Simulation summary

crystal, symmetry, method, surface energy per unit area [J m-2]
(001) U4Zr5C9 surface, I4/mmm, PBEsol, 1.72